Simulation summary

Task: estimate the HSE06-D3(BJ)//r2SCAN+rVV10 result for the reaction O-H* + HfCp(NMe2)3 → O-Hf(C5H5)(NMe2)2* + HNMe2 (HfCp(NMe2)3 = (cyclopentadienyl)tris(dimethylamido)hafnium) at a full inhibitor layer of (dimethylamino)trimethylsilane (bound by SiMe3(NMe2) + H* → SiC3H9* + C2H7N; 2.5 per nm²), less one molecule per cell, on non-crystalline HfO2 with 6.7 surface OH groups per square nanometer (A = 1.19 nm² per cell) (remark: not checked against measurements; one patch of a glass that a learned potential made).
Answer: transition-state energy relative to the separated reactants -0.64 eV, barrier height measured from the adsorbed state 0.68 eV, TS energy on the inhibited surface relative to that on the uninhibited surface, each at its best site 1.11 eV, reaction energy with the products still adsorbed, referenced to the separated reactants -0.72 eV and reaction energy from the separated reactants to the separated products -0.90 eV

Q: What does LAK on r2SCAN geometries give for an O atom (bonded to 1 In, 1 Ga and 1 Zn at 1.89 to 2.08 Å) in amorphous In-Ga-Zn oxide (In:Ga:Zn = 2:3:1) (defect-free, quenched sample 1) (remark: such values missed their lab check; a learned potential made the glass)?
A: The ¹⁷O quadrupole coupling C_Q (eQV_zz/h) is 4.93 MHz.